PET-MAD-S 1.6 (machine-learned potential) predicts that monoclinic Be2ZnCd2SSe4 [Cc] (58% unlike-species pairs, P1 ordering) has a bulk modulus K of 61 GPa.

SevenNet-0 (machine-learned potential) gives trigonal Co2AgAl3 [P3m1] a ΔEf of 0.02 eV per atom.

r2SCAN gives PtFeCo6 [Cmmm] a calculated bandgap energy of 0.00 eV.

rVV10 predicts that AsSbSeTe2 [R3m] has a lowest zone-center optical phonon frequency (negative if imaginary) of -30.16 cm-1.

PBEsol gives Cr2Pd3Pt5 [Pm] (spins alternating (001) planes) a magnetization M of 0.01 μB/atom.

vdW-DF-cx gives monoclinic Ni3Au3Sn2 [Pm] ((001)-plane biaxial strain: +1.6%, cell clamped out of plane) a D(E) averaged from about 0.2 eV below to about 0.2 eV above EF of 0.572 states/eV per atom.

SevenNet-l3i5 (machine-learned potential) predicts that Pd2AuIn4 [C2/m] has an atomic volume of 22.5 Å3/atom.

BLYP gives tetragonal Ca2HfO4 [I4/mmm] (remark: without LO-TO splitting) a top zone-centre optical mode of 624 cm-1.